First-principles data

- tetragonal hafnium titanate (I4_1/a): PBEsol calculated smallest direct gap 3.341 eV
- orthorhombic Sn2F3I (Cmcm), uniaxial strain ∥ [100]: -0.5%: HSE06@PBE calculated smallest direct gap 3.176 eV
- In2TeSe, 2D form, ΔL/L_0 = +2% along the in-plane direction orthogonal to a shortest lattice vector, other dimensions clamped: HSE06 calculated smallest direct gap 1.853 eV
- cubic potassium hexabromoselenate(IV) (Fm-3m), external pressure of 1 GPa: HSE06@PBE calculated smallest direct gap 2.930 eV